First-principles data

formula & case & functional & remark & result \\
\hline
amorphous InGaZnO$_{4}$ (a-InGaZnO$_{4}$) & O atom (bonded to 1 In, 1 Ga and 1 Zn; 2.96 Å from the defect) at interstitial H (charge -1; as a hydroxyl; nearest metals Zn at 2.1 Å, Ga at 2.4 Å, In at 2.5 Å, Zn at 2.6 Å and Zn at 2.7 Å) & r²SCAN & such values missed their lab check; a learned potential made the glass; metals trap two of the electrons, and in HSE06 such forms are almost never as stable as charge +1; includes a lasting rearrangement of the glass & electric quadrupole coupling constant C_Q of the O-17 nucleus 6.01 MHz; quadrupolar asymmetry 0.34 \\
hydroxylated α-cristobalite SiO$_{2}$(101) (single silanols, 4.9 OH/nm²) & surface O atom (bonded to H and Si, and to Ru of the adsorbate; level with the adsorbate-free surface's top heavy atom) beside the adsorbed product of the step O-H* + Ru(EtCp)(dmpd) → O-Ru(EtCp)* + Hdmpd (dmpd = 2,4-dimethylpentadienyl), areal coverage of 0.61 per square nanometer & r2SCAN on r2SCAN+rVV10 geometries & the product may have lower forms & ground-state Bader charge of O -1.51 e; final-state Bader charge of O, including the core-hole charge -0.92 e \\
SiH$_{3}$SiH$_{2}$ adsorbed on Si-precovered Ru(0001) with 11.8 Si atoms per nm² & supercell area of 1.02 nm² & optB88-vdW//rev-vdW-DF2 & the same calculation in rev-vdW-DF2 missed its lab check on clean surfaces; the surface itself rearranges; the layer rearranges into a lower form than its reference; an adsorbate has partly split; an adsorbed state may be short-lived & change in E$_{ads}$ with respect to the pristine surface (positive = less strongly bound) 3.07 eV \\